| Compound | System | Functional | Remark | Stable charge across the gap of amorphous InGaZn4O7 [e] |
|---|---|---|---|---|
| interstitial-type Zn defect near the boundary of non-crystalline HfO2 on non-crystalline InGaZn4O7 | 0.5 Å into the amorphous HfO2 from interface 2, bonded to 5 O at charge +2 | HISS | one site in one model; shallow levels aren't counted | 2 |